Simulation summary

* H loss from cyclo[C(CH<sub>2</sub>CH<sub>3</sub>)(O)CCHCHCH]* to the surface, giving cyclo[C(CH<sub>2</sub>CH<sub>3</sub>)(O)CCCHCH]* + H*, on Ru(10-15): harmonic transition-state theory on rev-vdW-DF2 (remark: this method missed its lab check on barriers) log10 k<sub>f</sub>(200 °C) in s⁻¹ 9.5, log10 k<sub>f</sub>(300 °C) in s⁻¹ 10.2, log10 k<sub>f</sub>(400 °C) in s⁻¹ 10.6, log10 of the reverse reaction rate per site in s⁻¹ at unit coverages and 300 °C 6.9
* reaction Mo((CH3)3CN)2(N(CH3)2)2* → Mo(CH3C(CH2)(CH3)N)((CH3)3CN)(N(CH3)2)2* + H* on Mo(110) precovered with 14.3 Zn per nm², lateral cell area: 1.75 nm²: harmonic transition-state theory on r²SCAN+rVV10//rev-vdW-DF2 (remark: the same calculation in rev-vdW-DF2 missed its lab check on clean surfaces' barriers; may be too fast, as any rise to the separated fragments isn't counted) log10 k<sub>f</sub>(200 °C) in s⁻¹ -3.9, log10 k<sub>f</sub>(300 °C) in s⁻¹ -1.0, log10 k<sub>f</sub>(400 °C) in s⁻¹ 1.0, base-10 logarithm of the reactive sticking coefficient at 300 °C -8.8